Calculated properties

Ru(cyclo-CCHCHCHCH)(CH3)(CO)2* → Ru(CH3)(CO)2* + cyclo-CCHCHCHCH* on Ru(0001) by harmonic transition-state theory on r²SCAN+rVV10//rev-vdW-DF2 (remark: the same calculation in rev-vdW-DF2 missed its lab check on barriers; a ligand is bound by another atom than usual) → log10 of the reverse rate constant in s⁻¹ at 300 °C, per site at unit coverages 10.4
reaction cyclo[CCCHCHCH]* → CHCHCHCC* on Al/Cu-terminated η2-CuAl(001) (axes b < c < a) by harmonic transition-state theory on r²SCAN+rVV10//rev-vdW-DF2 (remark: the same calculation in rev-vdW-DF2 missed its lab check on barriers; the surface itself rearranges) → log10(k_−1/s⁻¹), reverse step, T = 300 °C 9.5
elementary step Si2H6* → SiH3SiH2* + H* on the Si-terminated (011) surface of MnP-type RhSi (axes b < a < c) by harmonic transition-state theory on RPBE//rev-vdW-DF2 (remark: an adsorbate has partly split; further bonds break past the saddle) → log10 of the reverse rate constant in s⁻¹ at 300 °C, per site at unit coverages 4.0
the reaction SiH3CH3* → SiH2CH3* + H* on Si-terminated tetragonal MoSi2(112) precovered with 1.8 C6H6 per nm², 1.65 nm² cell by harmonic transition-state theory on optB88-vdW//rev-vdW-DF2 (remark: the same calculation in rev-vdW-DF2 missed its lab check on clean surfaces' barriers; an adsorbed state may be short-lived) → log10 of the reverse rate constant in s⁻¹ at 300 °C, per site at unit coverages 2.4